First-principles data

crystal; symmetry; system; functional; highest power factor over relaxation time (300 K) [×10¹⁰ W/(m K² s)]; highest power factor over relaxation time (600 K) [×10¹⁰ W/(m K² s)]; highest power factor over relaxation time (900 K) [×10¹⁰ W/(m K² s)]
RbScS₂; R-3m; mobile electrons; r²SCAN+SOC; 14; 38; 64
ScInF₆; R-3; mobile electrons; r²SCAN+SOC; 8.3; 23; 36